compound, space group, system, functional, remark, result
InGaZnO4 with an amorphous structure, -, "O atom (bonded to 1 In, 1 Ga and 1 Zn; 3.19 Å from the defect) at an O vacancy holding one H (charge -1; as H on metal; the missing O was bonded to 2 In and 2 Zn; nearest metals In at 2.0 Å, Zn at 2.0 Å, In at 2.5 Å, Zn at 2.8 Å and Ga at 3.6 Å)", HSE06 on r²SCAN geometries, "such values missed their lab check; a learned potential made the glass; it may ionize in a larger cell; metals trap two of the electrons, and in HSE06 such forms are almost never as stable as charge +1", ¹⁷O C_Q 5.20 MHz
Al-incorporated HfO2/SiO2 on Si(001), -, O atom (bonded to 2 Si at 1.62 to 1.63 Å with an angle of 143°; 3.3 Å from the defect's centre; 1.0 Å into the amorphous SiO2 from the Si/SiO2 interface at the channel's lower face) at a Si dangling bond (backed by three Si) (charge +1; 1.0 Å into the Si from the Si/SiO2 interface at the channel's lower face) in a stack, HSE06, one small model of the interface, ground-state IAO charge of O -0.89 e
reaction Ni(tmeda)Cl2* → Ni(CH3N(CH2)CH2CH2N(CH3)CH3)Cl2* + H* on Al/Ni-terminated NiAl(110), -, tmeda: tetramethylethylenediamine, r²SCAN+rVV10//rev-vdW-DF2, "this method puts whole depositions too far uphill; may be bound too weakly, as this method favours another spin", Δ_rE for separately adsorbed species -0.09 eV
safflorite (cobalt diarsenide), #58, "r²SCAN meta-GGA geometry, axes labelled b, a, c from longest to shortest", HSE06, -, areal ballistic conductance for transport normal to the (001) plane 0.522 ×10¹⁵ S/m²; areal ballistic conductance for transport normal to the (100) plane 0.192 ×10¹⁵ S/m²; areal ballistic conductance for transport normal to the (010) plane 0.172 ×10¹⁵ S/m²; areal ballistic conductance for transport normal to the (110) plane 0.179 ×10¹⁵ S/m²; areal ballistic conductance for transport normal to the (101) plane 0.449 ×10¹⁵ S/m²; areal ballistic conductance for transport normal to the (011) plane 0.461 ×10¹⁵ S/m²
combined attack by HF(aq) and H3O⁺(aq) on the SiON model cluster Si(OSiH3)3-NHSiH3 with rupture of the Si–N bond, -, "3 additional explicit water molecules, 1 M preassociated etchant, associative pathway", ωB97M-V/SMD//B3LYP-D4, this method missed its lab check; the change with temperature is unreliable; ωB97M-V's Si-N barriers are far below those from measured etch rates, Gibbs energy of activation at 80 °C taken as the largest increase from the reactants or any preceding minimum 45.5 kJ/mol; log10 of the per-bond transition state theory rate in s⁻¹ at 80 °C with 1 M preformed etchant complex 6.1
4H-carborundum, -, "Y atom occupying a Si lattice site (Y_Si), Wyckoff 2a site, 4-fold coordinated by C, mean neighbour distance 1.88 Å", HSE06, -, Y–C nearest-neighbour bond length for charge +1 2.21 Å; yttrium displacement from the lattice site in the +1 charge state 0.23 Å; Y–C nearest-neighbour bond length for charge 0 2.20 Å; yttrium displacement from the lattice site in the 0 charge state 0.19 Å; Y–C nearest-neighbour bond length for charge -1 2.20 Å; yttrium displacement from the lattice site in the -1 charge state 0.08 Å
monoclinic HfO2(010) sandwiched between W(110) electrodes with 5.6 additional O atoms/nm², -, O atom (bonded to 2 Hf at 1.99 Å with an angle of 109°; 2.0 Å from the defect's centre; 1.8 Å into the monoclinic HfO2(010) from the electrode's outer plane) at a W vacancy (in the electrode's outer plane) in a stack, LAK ΔSCF on r²SCAN geometries, atoms' shifts narrowly missed their lab check; one small model of the interface, O 1s binding energy shift with respect to the same atom without the defect -0.48 eV
O interstitial in amorphous Ga-Zn-O (Ga:Zn = 5:1), -, "at a site where it rests at charge 0 as a peroxide ion, with O bonded to Ga at 1.87 Å, and O bonded to Ga at 1.87 Å, Ga at 2.11 Å", HISS, "a learned potential made the glass; not checked against measurements, and a related check on crystals missed; a single hole may be bound too weakly; one site in one model; includes a lasting rearrangement of the glass", (0/-1) CTL below the CBM 1.70 eV; (-1/-2) CTL below the CBM 2.73 eV; (0/-1) CTL above the VBM 2.93 eV; (-1/-2) CTL above the VBM 1.91 eV
a free-standing (110) film of 3 cation layers cut from cubic (Fm-3m) ZrO2, -, "bare, held to its symmetry", LDA on r²SCAN+rVV10 geometries, not checked against measurements, parent-crystal ΔE vs. bulk monoclinic (P21/c) 94.9 meV per cation
2H-WSe2 (P63/mmc) with Nb on 2% of the W sites (3.2×10²⁰ cm⁻³), -, "bulk layered crystal, periodic array of neutral dopants, at the undoped r2SCAN+rVV10 lattice, no spin-orbit coupling", r²SCAN on r²SCAN+rVV10 geometries, the same calculation in HSE06 missed its lab check, "theoretical hole-induced band gap change in the pristine host (jellium model, equal carrier density) 0.005 eV"
breakdown of surface-bound Al(CH3CH(CH3)O)(CH3)2 into Al(CH3)2 and CH3CH(CH3)O adsorbates on the aluminum-terminated (110) face of γ-phase TiAl, -, -, harmonic transition-state theory on RPBE//rev-vdW-DF2, -, log10 k_f(200 °C) in s⁻¹ 6.0; log10 k_f(300 °C) in s⁻¹ 7.3; log10 k_f(400 °C) in s⁻¹ 8.3; log10 of the reverse reaction rate per site in s⁻¹ at unit coverages and 300 °C 9.2; log10 of the reactive uptake coefficient per gas-surface collision at T = 300 °C -6.2
coincidence interface of Ru(0001) with TiN(001), -, "16:11 coincidence cell, rotation angle 4.3°, TiN strained by 3.1% and -0.2%", RPBE, not checked against measurements; an idealized interface; its electronic or magnetic state is unsure, "work of cleaving inside the Ru, leaving its interfacial layer attached 4.26 J/m2"
polar orthorhombic (Pca21) ZrO2 with Ba on 3.12% of the cation sites and Ta on 6.25% of the cation sites, -, "stress-free, one quasi-random Zr29Ta2BaO64 cell", PBEsol, -, "average clamped static dielectric constant 27.9; clamped static relative permittivity along a (long axis) 24.1; strain-clamped static dielectric constant ε_bb 31.2; ε_33^S (static, polar axis c) 28.3"
wurtzite GaN with Zn on 25% of the cation sites and Nb on 12.5% of the cation sites, -, "stress-free, one quasi-random Ga30Zn12Nb6N48 cell, single domain", LDA, not checked against measurements, C11 300 GPa; C12 137 GPa; C13 112 GPa; C33 304 GPa; C44 73 GPa
cubic yttrium sesquioxide, -, "Ge atom occupying an Y lattice site (Ge_Y), charge -1, on the Y site with 6 O at 2.28 Å, atom: Ge with 3 O at 2.01 to 2.06 Å, part of the defect", PBEsol ΔSCF on r²SCAN geometries, such values missed their lab check, Ge 2p XPS chemical shift vs. Ge on the Y site (q = +1) -1.62 eV
gas-phase reaction AlCl2(NEtMe) → AlCl(NEtMe) + Cl, -, -, a collision-limit estimate on r²SCAN-D4//PBE0-D3(BJ), not checked against measurements, upper-limit estimate of log10(k_∞ / s⁻¹) at T = 200 °C -36.7; upper-limit estimate of log10(k_∞ / s⁻¹) at T = 300 °C -27.4; upper-limit estimate of log10(k_∞ / s⁻¹) at T = 400 °C -20.8
tungsten silicide (WSi2), #139, Ni atom occupying a W lattice site (Ni_W), PBEsol, not checked against measurements, "ΔE_f relative to the most stable Ni site (W-rich limit set by E_f = 0 for a native defect) 4.47 eV; ΔE_f relative to the most stable Ni site (Si-rich limit set by E_f = 0 for a native defect) 0.00 eV; formation energy above that of the most favorable Ni site, for chemical potentials at the middle of their allowed range 0.52 eV"
the gas-phase reaction WOF4(PH3) → WOF4 + PH3, -, -, a collision-limit estimate on CCSD(T)//PBE0-D3(BJ), not checked against measurements, upper-limit estimate of log10(k_∞ / s⁻¹) at T = 200 °C 11.2; upper-limit estimate of log10(k_∞ / s⁻¹) at T = 300 °C 12.0; upper-limit estimate of log10(k_∞ / s⁻¹) at T = 400 °C 12.6
disilicon dinitride oxide (Si2N2O), #36, "vacancy–B defect pair (V_O–B_Si), charge 0, spin 1/2, about C1 symmetry, nucleus: N with 3 Si at 1.72 to 1.74 Å, 1.74 Å from the atom with the most spin", DD-PBE0 on HSE06 geometries, -, ¹⁴N isotropic hyperfine coupling constant 27.4 MHz; b(¹⁴N) in A∥ = a + 2b 4.40 MHz; ¹⁴N nuclear quadrupole coupling constant -2.06 MHz; net unpaired spin inside the atomic Voronoi polyhedron 0.086 electrons
amorphous 2:1:2 indium-gallium-zinc oxide, -, "O atom (neighbours Zn at 2.00 Å (which has 4 O), In at 2.13 Å (6 O), In at 2.13 Å (6 O), In at 2.61 Å (6 O)), quenched sample no. 3, free of defects, convolved with a 1 eV broadening function, energies calibrated on the observed peak of ZnO", r²SCAN with half a core hole, such values missed their lab check; a learned potential made the glass, photon energy at which the O K-edge absorption cross section first reaches 0.25 Mb 531.13 eV; O K-edge absorption centroid position in the 528–548 eV window 538.28 eV; O K-edge XAS peak position (1st of 3 peaks) 533.1 eV; O K-edge absorption peak energy (2nd of 3 peaks) 537.6 eV; energy position of peak 3 of 3 in the O K-edge absorption spectrum 539.4 eV
monoclinic gallium sesquioxide, -, "Pt atom occupying a Ga lattice site (Pt_Ga), 4i Wyckoff site, 6 O neighbours, mean distance 2.00 Å", HSE06, "spin-orbit coupling matters here, and is left out; less sure for a partly filled d or f shell; a charge may not be stable; a lower state may be missing; the carriers may be the host's own; the host's gap may be too narrow", (+2/+1) CTL above the VBM 0.10 eV; (+2/+1) CTL below the CBM 4.12 eV
isolated neutral W–Re atom pair, -, minimum-energy electronic state among those found, scalar-relativistic r²SCAN, -, HOMO level at 1.6 Å separation -3.87 eV; HOMO level at 1.8 Å separation -4.12 eV; HOMO level at 2 Å separation -4.14 eV
amorphous TiO2 with 4.1×10¹⁴ OH/cm², -, "reaction O-[C4H12NSi]* + Ti(NMe2)4 → O-Ti(NMe2)3* + [C4H12NSi]NMe2* (Ti(NMe2)4 = tetrakis(dimethylamido)titanium) at a full inhibitor layer of bis(dimethylamino)dimethylsilane (bound by SiMe2(NMe2)2 + H* → SiC4H12N* + C2H7N; 2.0 per nm²), less one molecule per cell,, in-plane cell area 1.46 nm²", rev-vdW-DF2//r²SCAN+rVV10, "not checked against measurements; from a constrained structure, not a true saddle; one patch of a glass that a learned potential made; the true top may be higher", ΔE_TS (vs. separated reactants) 0.56 eV; activation barrier relative to the adsorbed state 1.79 eV
the reaction CH3* → CH2* + H* on Mo(110) precovered with 5.3 CH3 per nm², -, 1.12 nm² cell, harmonic transition-state theory on RPBE//rev-vdW-DF2, -, log10 k_f(200 °C) in s⁻¹ 8.2; log10 k_f(300 °C) in s⁻¹ 9.0; log10 k_f(400 °C) in s⁻¹ 9.7
180° wall between polar domains on the (10-10) plane of wurtzite BN, -, "(10-10) inversion domain boundary, IDB* structure, ε_xx = ε_yy = +2% with z ∥ c", r²SCAN+rVV10, this method missed its lab check, interfacial expansion normal to the DW 4 pm
"barium-doped Hf0.75Zr0.25O2, monoclinic P21/c polymorph, 3.12% cation-site substitution, 1.56% of O sites vacant as compensation", -, "fully relaxed Hf23Zr8BaO63 supercell, one special quasi-random structure", HSE06, -, average clamped static dielectric constant 18.0; smallest principal value of ε_r^S (static) 15.3; middle eigenvalue of the static dielectric tensor at fixed strain 18.9; maximum principal value of the clamped static dielectric tensor (constant strain) 19.7
"O3 adsorbed on chlorinated monoclinic HfO2(-111), with 2.3 terminal Cl and 6.9 bridging Cl per nm²", -, "coverage 0.76 per nm², intact", r²SCAN+rVV10, "not checked against measurements; at best metastable, as a reacted form is lower in r2SCAN+rVV10", "adsorption energy, negative when adsorption is favourable -0.27 eV"
AlH2(Me-amd) adsorbed on Al/Ir-terminated IrAl(110), -, "Me-amd: N,N'-dimethylacetamidinate", detailed balance with unit sticking on rev-vdW-DF2, this method missed its lab check on binding energies; a bond is so stretched that an adsorbate may be little more than its pieces, lg(k_des/s⁻¹) at T = 200 °C -23.2; lg(k_des/s⁻¹) at T = 300 °C -16.1; lg(k_des/s⁻¹) at T = 400 °C -11.2
H–Si(100)(2×1) with one Si–H bond per dimer atom, -, "O atom (bonded to 2 Si of the surface) of reacted RuO4 (split into O2Ru (on Si) and 2 × O (on Si)), θ = 0.85 nm⁻²", HSE06 ΔSCF on r²SCAN+rVV10 geometries, not checked against measurements; other products may be lower, ΔBE(O 1s) vs. O bonded to Ru in RuO4(g) -3.64 eV
bare ruthenium(0001), -, "reaction HfCp(NMe2)3 → C11H22HfN3* + H* (by C-H scission; HfCp(NMe2)3 = (cyclopentadienyl)tris(dimethylamido)hafnium) at a full inhibitor layer of ethanethiol (bound by EtSH → C2H5S* + ½ H2; 6.3 per nm²), less one molecule per cell,, surface cell area 1.57 nm², p = 10 Pa", transition-state theory on rev-vdW-DF2//r²SCAN+rVV10, "not checked against measurements; an unconfirmed saddle; assumes that the H is carried off; other bonds change too; the inhibitors move aside, over an unknown barrier; with estimated vibrations", "log10 of the net rate per site in s⁻¹ at 150 °C, ignoring competing reactions -23.0; log10 of the net rate per site in s⁻¹ at 250 °C, ignoring competing reactions -19.9; log10 of the net rate per site in s⁻¹ at 350 °C, ignoring competing reactions -17.8"
"cleavage of iodine from surface-bound AlI2, with AlI and I both staying adsorbed, on Al3Ta(110) terminated by aluminum", -, -, harmonic transition-state theory on r²SCAN+rVV10//rev-vdW-DF2, the same calculation in rev-vdW-DF2 missed its lab check on barriers; the surface itself rearranges, log10 of the reverse reaction rate per site in s⁻¹ at unit coverages and 300 °C 13.1
an isolated pair of neutral Sc and Rh atoms, -, "lowest electronic state found, head-on collision, by centre-of-mass energy", scalar-relativistic LDA, not checked against measurements, internuclear separation at closest approach for E = 1000 eV 0.585 Å; internuclear separation at closest approach for E = 3000 eV 0.4018 Å